First-principles data

## Mo3N2 (10-15) (space group P63/mmc)
DFT-r2SCAN results
specific surface energy: 2.7 J/m2

## Ba5Bi2O9Cl2 (space group P63/mmc)
DFT-r2SCAN results
magnetic moment: 0.0 μB/atom

## SrFeN2 (space group P-1)
r2SCAN+rVV10 results
elastic shear modulus: 29 GPa
elastic modulus (E): 78 GPa

## WRu7 (space group P-6m2)
DFT-r2SCAN results
V/N: 14 Å³/atom

## SrPbSi5N8 (space group Pmn21)
DFT-HSE06 results
theoretical minimum direct band gap: 4.01 eV
mass density: 4.96 g/cc

## Hf3Zr2N4 (31-2) (space group C2/m)
DFT-r2SCAN results
work function φ: 2.7 eV

## LuThSi2 (space group C2/c)
DFT-r2SCAN results
bulk modulus K: 96 GPa

## YInAl2O6 (space group Pmc21)
DFT-r2SCAN results
theoretical minimum direct band gap: 3.99 eV

## Ti2VN3 (space group C2/m)
DFT-r2SCAN results
magnetic moment: 0.0 μB/atom

## Sc6Mg2B8F (space group P-3m1)
DFT-r2SCAN results
V/N: 13 Å³/atom

## CoPt (space group I41/amd)
DFT-r2SCAN results
elastic shear modulus: 88 GPa
elastic modulus (E): 233 GPa
observed: CoPt (phase not stated): Young's modulus = 196.13 GPa (tempered after quenching, partly ordered)

## SrRuO3 (space group Cmcm)
DFT-r2SCAN results
max. atomic moment: 1.02 μ_B
net magnetization: 0.00 T
lowest energy among non-FM spin configurations, referenced to FM: -128 meV per magnetic atom
observed: SrRuO3 (orthorhombic, Pnma): saturation magnetisation = 0.25 T (0 K); SrRuO3 (perovskite, Pnma): ordered moment = 1.4 μB (for Ru, neutron diffraction)